Computed values

- subsurface interstitial O beneath the Mo/Si-terminated tetragonal MoSi₂(110) surface, weakest-bound of 3 O_ads per cell (5.6 nm⁻²) taken to its lowest-energy site with depth between 2.15 and 4.3 Å, the rest remaining O_ads: RPBE on rescaled rev-vdW-DF2 geometries (remark: the same calculation in rev-vdW-DF2 missed its lab check on pure metals) energy relative to O on the surface 3.86 eV
- interstitial O in the Pt(111) subsurface, O adlayer at 14.8 at./nm² (7 at./cell), most weakly held atom buried at its energetically preferred site no more than 2.15 Å down, rest of the layer still on the surface: r2SCAN+rVV10 on rescaled rev-vdW-DF2 geometries (remark: the same calculation in rev-vdW-DF2 missed its lab check on pure metals; a host atom moved far off its site; metastable, as a structure with a displaced host atom lies lower; reference state: metastable, as a structure with a displaced host atom lies over 1 eV lower) energy relative to O on the surface -1.19 eV
- subsurface O interstitial in CoAl(110) (Al/Co termination), O adlayer at 4.4 at./nm² (3 at./cell), most weakly held atom buried at its energetically preferred site no more than 2.15 Å down, rest of the layer still on the surface: BEEF-vdW on rescaled rev-vdW-DF2 geometries (remark: the same calculation in rev-vdW-DF2 missed its lab check on pure metals) energy relative to O on the surface 1.78 eV
- oxygen interstitial in the subsurface region of PtSi(011) (Si-terminated), axis convention b < a < c, θ(O) = 1.3 nm⁻², preferred site 0–2.37 Å deep: RPBE on rescaled rev-vdW-DF2 geometries (remark: the same calculation in rev-vdW-DF2 missed its lab check on pure metals; metastable, as a structure with a displaced host atom lies lower; reference state: metastable, as a structure with a displaced host atom lies lower) energy relative to O on the surface 1.78 eV